An O atom (bonded to 1 In, 1 Ga and 1 Zn; 3.43 Å from the defect) at interstitial H (charge -1; as a hydroxyl; nearest metals Zn at 2.1 Å, Ga at 2.3 Å, Ga at 2.5 Å, In at 2.9 Å and In at 3.2 Å) in a-InGaZnO4 (cooling rate 270 K/ps) was studied in HSE06 on r²SCAN geometries (remark: such values missed their lab check; a learned potential made the glass; metals trap two of the electrons, and in HSE06 such forms are almost never as stable as charge +1; includes a lasting rearrangement of the glass), where its C_Q(¹⁷O) equals 6.45 MHz.